formula & space group & case & theory & remark & result & experiment \\
\hline
MnP & - & (001) surface slab, about 9 Å thick & DFT-PBEsol & doubtful: a missing or small moment may come from starting with too little spin, or none & DOS near EF (about ±0.2 eV) 1.291 states/eV per atom & - \\
Sc2InAl3Mg3O12 & Cm & - & DFT (LDA) & doubtful & hole effective mass (harmonic mean over directions) 2.332 m₀ & - \\
Ga3PSb2 & P3m1 & V_Sb⁰ (site 3 of 4), 36-atom cell & DFT-PBE & - & mean radial shift ⟨Δr⟩ of the defect's first neighbours (negative if inward) -0.800 Å; displacement d_max of the most displaced host atom 2.966 Å & - \\
Ti4ZrHfN6 & C2 & - & DFT-PBEsol & - & average volume per atom 10.1 A^3/atom & - \\
MoGeSi & I4mm & (110) surface, 4.6 Å film & DFT-r2SCAN & - & DOS near EF (about ±0.2 eV) 0.632 states/eV per atom & - \\
Rh5Ir (100) & C2/m & 6.6 Å film & DFT-PBE & - & DOS near EF (about ±0.2 eV) 1.739 states/eV per atom & - \\
Al2Rh & P4/mmm & V_Al⁰, 24-atom cell, Al-rich & SevenNet-0 (machine-learned potential) & - & formation energy 1.44 eV & - \\
ordered Cs0.25K0.25Na0.5 & P4/mmm & - & MACE-MPA-0 (machine-learned potential) & - & mixing energy relative to CsK3 and CsNa3 in the P4/mmm structure -0.079 meV/atom & - \\
C15 Zn2Hf & - & Au_Zn, 1 in 16 & DFT-PBEsol & - & DOS near EF (about ±0.4 eV) 0.898 states/eV per atom & - \\
diamond cubic Si & Fd-3m & V_Si⁰, 32-atom cell, from the pure elements & spline MEAM (force field) & - & formation energy 3.83 eV & Si (Fd-3m): vacancy formation energy = 3.6 eV (EPR) \\
Mo3TeSe5 & - & sheet & PET-OMat-S (machine-learned potential) & - & formation energy -0.61 eV/atom & - \\
ReTa3S4Te4 & Pm & - & PBE+D3(BJ) & - & ρ 8.771 g/cm3; avg. NN distance rNN 2.534 Å; unit-cell edge length a 5.879 Å; lattice parameter b 3.409 Å; cell length c 12.95 Å; β (conventional cell) 93.46 ° & - \\
L12 Ni3Pd & - & - & DFT-PBE & - & unit-cell edge length a 3.644 Å; ρ 9.694 g/cm3; avg. NN distance rNN 2.577 Å; separation of the closest pair of atoms 2.577 Å & - \\
rock-salt HfC & Fm-3m & (001) surface, 9.3 Å film & WC & doubtful: it includes the strain energy of another functional's geometry & surface formation energy 1.97 J m⁻² & HfC (phase not stated): mean surface energy = 1.825 J/m² (1773 K, multiphase equilibrium) \\
ordered Mg0.5Zn0.5O & R-3m & N_O, under -1.5% of biaxial strain in the (0001) plane ({111} on the underlying cubic axes), 1 in 26 & SevenNet-0+D3(BJ) (machine-learned potential) & - & substitution energy E_sub 3.72 eV & - \\
AlBN2 (11-20) & P3m1 & 8.6 Å film & PW91 & - & electron affinity 2.42 eV & - \\